an O vacancy near the interface of SiO2 on Si3N4 (2.6 Å into the amorphous SiO2 from interface 2, at a site bonded to 2 Si) was studied in HSE06 (remark: one site in one model; not converged with the cell's size; this method missed its lab check), where its (+2/0) charge transition level above the VBM of amorphous Si3N4 equals 0.71 eV, its Ec − E(+2/0), amorphous Si3N4 equals 3.74 eV, its (+2/0) charge transition level above the VBM of amorphous SiO2 equals 3.05 eV and its Ec − E(+2/0), amorphous SiO2 equals 4.42 eV.